RPBE-D3//r2SCAN+rVV10 gives Ga(NEt2)3 adsorbed on α-cristobalite SiO2(101) with 4.9 single silanols per nm² (coverage 0.61 per nm², reacted: GaC12H31N3 (with H from the surface, on O)) (remark: the same calculation in r2SCAN+rVV10 missed its lab check; counts from the monomer, though the vapour can be largely dimers; other products may be lower) an E_ads for reactive adsorption from the gas phase (negative if exothermic) of -2.50 eV.